Calculated properties

Within optB88-vdW, Ti2Mo2S5Se3 (space group P3m1) (+2.25% shear strain between [11-20] and [1-100]) is found to have a calculated band gap of 0.00 eV.
alpha-Ga2O3 was studied in r2SCAN, where its calculated band gap equals 3.55 eV. When it is measured, the band gap is 5.1 eV (α, corundum).
Within HSE06, CdPbC4N4S4 (space group C2) is found to have a calculated band gap of 3.65 eV.
Within PBEsol, Cu2PdSn (space group P4/mmm, no. 123) is found to have a calculated band gap of 0.00 eV.